r2SCAN+rVV10 run on Ca4Bi2Te (space group I-42d) finished: one-dimensional rms displacement of Ca atoms at 0 K = 0.056 Å, one-dimensional rms displacement of Bi atoms at 0 K = 0.035 Å, one-dimensional rms displacement of Te atoms at 0 K = 0.042 Å